At the PET-OMat-S (machine-learned potential) level, a (1 1 0)-oriented surface of zincblende GaAs in F-43m (4.0 Å thick layer) shows an E<sub>surf</sub> of 0.44 J m⁻². In the lab, it shows a surface energy of 0.86 J/m² (zinc-blende, (110) face).
According to SevenNet-l3i5 (machine-learned potential), a (0001)-oriented surface of α-Co in P6<sub>3</sub>/mmc (9.9 Å thick layer) has an E<sub>surf</sub> of 1.92 J m⁻². Experiment gives Co (β (HCP), P63/mmc) a mean surface energy of 2.1 J/m².
According to DFT-LDA, a (0 0 1)-oriented surface of ordered Ge<sub>0.5</sub>Si<sub>0.5</sub>O<sub>2</sub> in P2<sub>1</sub> (7.0 Å thick layer) (remark: doubtful: it includes the strain energy of another functional's geometry) has an E<sub>surf</sub> of 1.76 J m⁻².
At the PET-OMat-S (machine-learned potential) level, the (001) surface of rock-salt NbC in Fm-3m (6.7 Å film) shows an E<sub>surf</sub> of 1.16 J m⁻². Experimentally, NbC (Fm-3m) has a mean surface energy of 2.35 J/m².
According to DFT-LDA, a (0 1 0)-oriented surface of Ge1 Ni1 Pd1 Si1 in Pmc2<sub>1</sub> (11.8 Å thick layer) has an E<sub>surf</sub> of 1.92 J m⁻².
According to DFT (PBEsol), the (100) surface of costibite CoSbS in Pmn21 (5.4 Å film) has an E<sub>surf</sub> of 1.29 J m⁻².
According to DFT (PBEsol), a (11-20)-oriented surface of hcp Cu (3.8 Å thick layer) (remark: doubtful: it includes the strain energy of another functional's geometry) has an E<sub>surf</sub> of 2.19 J m⁻². In the lab, Cu (Fm-3m) shows a mean surface energy of 1.78 J/m².
At the MACE-MPA-0 (machine-learned potential) level, a (0 1 0)-oriented surface of ordered LiTa<sub>0.5</sub>Nb<sub>0.5</sub>O<sub>3</sub> in Amm2 (9.8 Å thick layer) shows an E<sub>surf</sub> of 0.31 J m⁻².
At the PET-OMat-S+D3(BJ) (machine-learned potential) level, a (1 0 0)-oriented surface of ordered Cd<sub>0.2</sub>Zn<sub>0.8</sub>Se in I-4m2 (6.1 Å thick layer) shows an E<sub>surf</sub> of 0.55 J m⁻².
According to r2SCAN meta-GGA, the (11-20) surface of theta-TaN in P-6m2 (5.9 Å film) has an E<sub>surf</sub> of 3.39 J m⁻².
According to DFT (PBEsol), the (11-20) surface of GaBSb2 in R3m (6.0 Å film) has an E<sub>surf</sub> of 0.47 J m⁻².
According to r2SCAN meta-GGA, a (1 1 0)-oriented surface of zincblende InSb (11.7 Å thick layer) (remark: doubtful: it includes the strain energy of another functional's geometry) has an E<sub>surf</sub> of 0.45 J m⁻².
According to MACE-MPA-0 (machine-learned potential), a (11-20)-oriented surface of Bi1 Li1 O3 in R-3c (8.2 Å thick layer) has an E<sub>surf</sub> of 0.85 J m⁻².
According to rSCAN, a (0 1 0)-oriented surface of Ag1 Au1 in Pmmn (12.1 Å thick layer) (remark: doubtful: it includes the strain energy of another functional's geometry) has an E<sub>surf</sub> of 1.01 J m⁻².
According to MACE-MPA-0 (machine-learned potential), the (10-10) surface of BaCl2 in P-62m (6.9 Å film) has an E<sub>surf</sub> of 0.21 J m⁻².
At the r2SCAN meta-GGA level, a (0 1 0)-oriented surface of C1 Hf1 K4 S6 in Imm2 (11.3 Å thick layer) shows an E<sub>surf</sub> of 0.23 J m⁻².
According to PET-OMat-S (machine-learned potential), a (1 1 1)-oriented surface of Cs2 I6 Zr1 in Fm-3m (13.3 Å thick layer) has an E<sub>surf</sub> of 0.02 J m⁻².
According to PBE+D3, a (1 0 0)-oriented surface of Bi1 Cu1 O1 Te1 in P4/nmm (4.0 Å thick layer) has an E<sub>surf</sub> of 0.55 J m⁻².
At the MACE-MPA-0 (machine-learned potential) level, a (1 0 0)-oriented surface of Pd1 Pt1 S2 in P2/m (15.3 Å thick layer) shows an E<sub>surf</sub> of 0.67 J m⁻².
According to DFT-LDA, a (0001)-oriented surface of alpha-Ga<sub>2</sub>O<sub>3</sub> (9.1 Å thick layer) (remark: doubtful: it includes the strain energy of another functional's geometry) has an E<sub>surf</sub> of 1.16 J m⁻².
At the PET-MAD-S 1.6 (machine-learned potential) level, a (1 0 1)-oriented surface of θ-Al<sub>2</sub>Cu (9.4 Å thick layer) shows an E<sub>surf</sub> of 1.26 J m⁻².
According to PBE+D3(BJ), a (11-20)-oriented surface of ordered InAs<sub>0.75</sub>Sb<sub>0.25</sub> in P3m1 (11.1 Å thick layer) (remark: doubtful: it includes the strain energy of another functional's geometry) has an E<sub>surf</sub> of 0.55 J m⁻².
According to rev-vdW-DF2, a (1 0 0)-oriented surface of Ge1 Pd1 Pt1 Si1 in Pmn2<sub>1</sub> (3.6 Å thick layer) (remark: doubtful: it includes the strain energy of another functional's geometry) has an E<sub>surf</sub> of 1.16 J m⁻².
According to DFT (PBE), the (100) surface of RuCoSi2 in P21 (13.8 Å film) has an E<sub>surf</sub> of 2.35 J m⁻².